Simulation summary

Ba$_{2}$CdP$_{2}$ [Cmc2$_{1}$, No. 36]
functional: GGA-PBE
E$_{form}$: -0.92 eV per atom

WOF$_{4}$ [P-1, No. 2]
functional: r²SCAN+D4
E$_{form}$: -2.71 eV per atom
observed: WOF4 (C2/m): formation enthalpy = -1407 kJ/mol (298 K)

rock-salt CoO [Fm-3m]
functional: r²SCAN+U
E$_{form}$: -1.23 eV per atom
observed: formation enthalpy = -239.3 kJ/mol, or -1.24 eV/atom (cubic, 298 K)

TaMo4Sb2 [I4/mmm], no spin
functional: r²SCAN
E$_{form}$: -0.03 eV per atom

KMgI$_{3}$ [R-3, No. 148]
functional: r²SCAN+rVV10
E$_{form}$: -1.36 eV per atom

RbTiCl$_{4}$ [Cmcm, No. 63]
functional: r²SCAN+U
E$_{form}$: -2.01 eV per atom

LiNi2Sn [Fm-3m]
functional: r²SCAN
E$_{form}$: -0.22 eV per atom

AuP2O6 [Pbam]
functional: r²SCAN
E$_{form}$: -1.69 eV per atom